## gas-phase reaction Cu(acnac)2 → Cu(acnac) + acnac, acnac: 4-methylamino-3-penten-2-onato
PBE0-D3(BJ) results
length of the Cu-N bond to the dissociating ligand before dissociation: 1.957 Å
length of the Cu-O bond to the dissociating ligand before dissociation: 1.920 Å
total Wiberg-Mayer bond order to the dissociating ligand: 0.61
total Bader charge of the departing ligand in the reactant complex: -0.58 e
electronic dissociation energy to unrelaxed fragments: 392 kJ mol⁻¹